HSE06 predicts that Bi_In in rhombohedral IGZO in R3m (sublattice concentration 1/4) has a cell parameter a of 3.359 Å, a cell parameter along the c axis of 25.74 Å, a doped-site bond distance d_avg, averaged over the 6 nearest neighbours of 2.334 Å and a change in cell volume per atom of 2.734 %.
r2SCAN+rVV10+SOC gives neutral Va_Si (next to 4 Si, 2 Ti and 2 V) in orthorhombic ZrTi2VSi8 in Amm2 (36 atoms/cell) an electronic density of states near the Fermi level (within about 0.4 eV) of 0.301 states/eV per atom.
PBEsol gives triclinic SnGe4Si in P1 an electronic density of states near the Fermi level (within about 0.4 eV) of 0.062 states/eV per atom.
GAM predicts that neutral N_i in cubic Fe7Pt in Im-3m (platinum-rich, 32 atoms/cell) (remark: doubtful: it includes the strain energy of another functional's geometry) has an E_f of 2.16 eV.
PBEsol gives the (111) surface of Ti3Ga in Pm-3m (13.7 Å film) an electron work function of 4.38 eV.
r²SCAN predicts that Al_W in wolframite nickel tungstate (x_Al = 12.5%) (remark: not the ground state) has a cell parameter a of 4.515 Å, a length of lattice vector b of 5.573 Å, a cell parameter along the c axis of 4.899 Å, a doped-site bond distance d_avg, averaged over the 6 nearest neighbours of 1.946 Å and a change in cell volume per atom of -3.095 %.
r²SCAN gives Si_As in rhombohedral CaTaAs2 in R-3m (sublattice concentration 1/14) a cell parameter a of 3.781 Å, a cell parameter along the c axis of 20.45 Å, a doped-site bond distance d_avg, averaged over the 6 nearest neighbours of 2.735 Å and a change in cell volume per atom of 0.035 %.
HISS+SOC gives monoclinic titanium trialuminide in C2/m an electronic density of states near the Fermi level (within about 0.4 eV) of 0.340 states/eV per atom.
PET-OMat-S (machine-learned potential) gives monoclinic Hf4S in P2/c an average volume per atom of 21.3 Å^3/atom.
HISS predicts that monoclinic Ti6N5(110) in C2/m (4.3 Å slab) has a computed bandgap energy of 0.00 eV.
MGGAC predicts that Br_O (next to 1 Ge and 2 Si) in orthorhombic GeSiO4 in Cmmm (sublattice concentration 1/16) (remark: doubtful: the run may have ended in a false, metastable or unconverged electronic or spin state) has a total spin moment per cell of 0.007 μ_B and a largest local magnetic moment (spin contribution) of 0.008 μ_B.
rVV10 predicts that Sn_W in 2H-tungsten disulfide in P63/mmc (sublattice concentration 1/8) has a computed max. energy gap near E_F of 0.503 eV and a computed energy gap between occupied and unoccupied states of 0.000 eV. When undoped WS2 (2H, P63/mmc) is measured, the band gap is 1.35 eV (bulk).
r²SCAN gives Li_Si (site 2 of 3) in orthorhombic pentaniobium trisilicide in Fmmm (sublattice concentration 1/12) (remark: doubtful) a substitutional energy of 2.64 eV.
HSE06 gives neutral Va_Ru (site 1 of 2) in hexagonal VWRu6 in P-6m2 (24-atom supercell, elemental reference states) (remark: doubtful: it includes the strain energy of another functional's geometry) an E_f of 2.30 eV.
r²SCAN gives tetragonal W2MoGe2Si4 in I4mm an enthalpy of formation of -0.21 eV per atom.
HSE06 predicts that neutral Hf_Si in orthorhombic HfSnSi2O8 in Cmmm (24 atoms/cell) has a computed max. energy gap near E_F of 5.107 eV and a computed energy gap between occupied and unoccupied states of 5.107 eV.
HSEsol predicts that monoclinic CoCu2(001) in P2/m (12.3 Å slab) has an electron work function of 4.94 eV.
r²SCAN gives neutral Vac_Ge in monoclinic SnSi3C2Ge2 in C2 (32 atoms/cell) an average displacement of first-nearest-neighbor atoms away from the defect site of -0.019 Å and a maximum host-atom displacement of 0.533 Å.
LDA gives neutral H_i in monoclinic TaNb2P3 in Cm (48-atom supercell, elemental reference states) (remark: doubtful: it includes the strain energy of another functional's geometry) an E_f of -0.68 eV.
r²SCAN predicts that a (010)-oriented slab of PtAg3 (roughly 8 Å in thickness, a {110} face of the cubic parent, outermost silver substituted with copper) has an electronic density of states near the Fermi level (within about 0.2 eV) of 0.346 states/eV per atom.
HSE06 predicts that a neutral Ar interstitial in MgIn9Ga2 in P4/mmm (24-atom cell, from the pure elements) (remark: doubtful: it includes the strain energy of another functional's geometry) has an E_f of 1.97 eV.
HSE12 predicts that Ti3Ir2NiIn2Al in Amm2 has a computed bandgap energy of 0.00 eV.
r²SCAN predicts that a neutral Te-on-Ti antisite in TlCuTiTe3 in P-1 (36-atom cell, from the pure elements) has an E_f of 3.18 eV.
SevenNet-l3i5 (machine-learned potential) predicts that monoclinic Cd2Si2SbAs3 in C2 has an average volume per atom of 26.3 Å^3/atom.
SCAN+rVV10 predicts that tetragonal dysprosium vanadate(001) in I41/a (5.6 Å slab) has an electron affinity of 5.54 eV.
HSE06 predicts that monoclinic LiBa2AlS4 in P21/m has a computed E_g (direct) of 3.366 eV.
N12 gives orthorhombic strontium zirconium selenide(010) in Pnma (7.9 Å slab) a computed bandgap energy of 1.40 eV.
r²SCAN predicts that a neutral Al vacancy in TiCoAl in I4mm (27-atom cell) has an average displacement of first-nearest-neighbor atoms away from the defect site of 0.007 Å and a maximum host-atom displacement of 0.109 Å.
r2SCAN+rVV10 gives C_N in triclinic W2NCl8 in P-1 (sublattice concentration 1/4) a substitutional energy of 2.21 eV.
PBEsol predicts that monoclinic Mn8P2Sb5As in Cm has a mean interatomic distance between arsenic and its 6 nearest neighbouring atoms of 2.565 Å and a mean interatomic distance between antimony and its 6 nearest neighbouring atoms of 2.598 Å.
r²SCAN gives monoclinic In5Ga2Sn4 in C2/m an electronic density of states near the Fermi level (within about 0.4 eV) of 0.439 states/eV per atom.
LDA predicts that δ-Pd2Al3 (remark: doubtful: it includes the strain energy of another functional's geometry) has an enthalpy of formation of -0.82 eV per atom.